Computed values

1. monoclinic AcVO3 (C2/c, #15): DFT-HSE06 average volume per atom 12.5 A^3/atom
2. monoclinic K3SrCaY3Mn4O16 (Cm, #8): DFT-r2SCAN average volume per atom 12.4 A^3/atom